DFT results

- SnSc3N2 (space group No. 194), at 6 GPa: PBEsol (remark: doubtful) extinction coefficient κ (λ = 589 nm) 3.085
- C4H20B4Cl2N2O6 (space group No. 2), at 2 GPa: HSE06+D3 theoretical E_gap 5.3 eV
- stannic sulfide (space group No. 14), biaxially strained by -3% in the (100) plane: B1WC theoretical E_gap 3.0 eV [observed: unstrained SnS2 (P-3m1): band gap = 2.28 eV (single crystal, 300 K, indirect, XPS and IPES)]
- FeKO6I (space group No. 149), at 5 GPa: M08-SO net magnetization 0.2 μB/atom
- InCr6Si (space group No. 200), +2% biaxial strain in (001), no Poisson relaxation: LDA D(E) averaged from about 0.2 eV below to about 0.2 eV above EF 0.719 states/eV per atom
- Pd7Mn (space group No. 166): WC net magnetization 0.0 μB/atom
- Li2ZnSiTe4 (space group I-4): PBEsol directional harmonic mean hole mass ⟨1/mh*⟩⁻¹ 0.354 mₑ, Voigt–Reuss–Hill shear modulus 11.85 GPa, Young's modulus E in the Hill approximation 31.50 GPa, C11 42.74 GPa, C12 21.28 GPa
- Ti2PtPd (space group No. 6), fixed NiPdTi2 cell: rMS-RPBEl theoretical E_gap 0.0 eV
- ordered Co2Si0.5Ge0.5 (space group No. 31), fixed Ru4SiGe cell: PBEsol+DMFT long-time d-shell moment in the paramagnet (maximum over sites) 0.752 μB, maximum equal-time d-shell moment 1.575 μB, quasiparticle mass enhancement 2.140
- In3Al3Sb4As2 (space group No. 156): r2SCAN (remark: doubtful: the gap is so narrow that the bands may be crossed or inverted) theoretical lowest direct band-gap energy E_dir 0.128 eV
- Ni2Ru3Y (space group No. 191): PET-OMat-S (machine-learned potential) C44 74.71 GPa, ν_VRH 0.330, longitudinal acoustic velocity (polycrystalline average) 5.545 km s⁻¹, transverse elastic wave velocity in the polycrystal 2.795 km s⁻¹, θD from elastic constants 373.8 K
- In2Bi2AgAu3 (space group No. 47): MS0 D(E) averaged from about 0.4 eV below to about 0.4 eV above EF 0.387 states/eV per atom
- ordered Sn0.25Ge0.75O2 (space group No. 12): r2SCAN shortest Ge–neighbor distance in the first coordination shell 1.876 Å, maximum distance from Ge to its first-shell neighbors 1.951 Å
- Bi2NaKRb4 (space group No. 187): PET-OMAD-S (machine-learned potential) B0 11 GPa
- zirconium monoboride (space group No. 62): LDA D(E) averaged from about 0.2 eV below to about 0.2 eV above EF 0.669 states/eV per atom
- perovskite lanthanum lutetium oxide, biaxially strained by -3.6% in the (100) plane: r2SCAN maximum distance from O to its first-shell neighbors 2.506 Å, (100) out-of-plane strain 3.258 %
- ordered AlAs0.75Sb0.25 (space group No. 115): rSCAN theoretical lowest direct band-gap energy E_dir 1.361 eV
- HfScCu2Si2 (space group P21/m), +1.2% biaxial strain in the (100) plane: r2SCAN maximum distance from Cu to its first-shell neighbors 3.051 Å, (100) out-of-plane strain -0.801 %
- Y2LaO4I (space group No. 123): PBEsol Voigt–Reuss–Hill shear modulus 21.31 GPa, Young's modulus E in the Hill approximation 57.54 GPa, C11 175.4 GPa, C12 59.02 GPa, C13 22.32 GPa
- Bi2YLa (space group No. 123): LDA minimum optical phonon frequency ω_min at the Γ point (imaginary modes negative) 47.53 1/cm
- Bi2HgHf6 (space group No. 189): r2SCAN formation enthalpy -0.1 eV/atom
- Sn4PtIr3Mn4 (space group No. 215), up-up-down-down magnetic structure: PBEsol largest local spin magnetic moment μ_spin 3.464 μB, D(E) averaged from about 0.4 eV below to about 0.4 eV above EF 0.628 states/eV per atom
- MnPd2In (space group Fm-3m), +1% biaxial strain in the (001) plane: PBEsol+DMFT theoretical E_gap 0.0 eV
- Al5In2P5Sb2 (space group No. 160): r2SCAN theoretical E_gap 0.5 eV